{"compound": "gallium arsenide (GaAs)", "system": "B_Ga-Te_As complex, charge +1, atom: As with 1 B at 2.15 Å and 3 Ga at 2.49 to 2.50 Å, 2.1 Å from the defect", "method": "r²SCAN ΔSCF", "remark": "such values missed their lab check; one k-point can split like atoms by about 0.3 eV", "core-level As 3d binding-energy shift (relative to the perfect crystal) [eV]": 0.49, "initial-state part of the As 3d shift (relative to the perfect crystal) [eV]": 0.49, "final-state (screening) part of the As 3d shift (relative to the perfect crystal) [eV]": 0.00}
{"compound": "4H-silicon carbide", "space_group": "P63mc, no. 186", "system": "As_Si-Ge_Si complex, 4H polytype, charge +1, on the Si site with 4 C at 1.88 to 1.89 Å and the Si site with 4 C at 1.89 to 1.90 Å, atom: As with 4 C at 1.91 to 1.92 Å, part of the defect", "method": "PBEsol ΔSCF on r²SCAN geometries", "remark": "such values missed their lab check", "core-level As 3d binding-energy shift (relative to As on Si's site at charge +1) [eV]": -0.02}